N substituting for O, with H added, near the a-Al2O3/a-In3GaZn2O8 interface (2.4 Å into the amorphous In3GaZn2O8 from interface 1) was studied in HSE (remark: one site in one model; shallow levels aren't counted; the passivant doesn't stay bonded at the defect; includes a wider rearrangement of the stack; a more oxidized form may be more stable; its depth differs with its charge), where its stable defect charge at E_F − E_V = 0, with E_V that of a-In3GaZn2O8 equals 6 e and its stable charge state at the CBM of amorphous In3GaZn2O8 equals 0.00 e.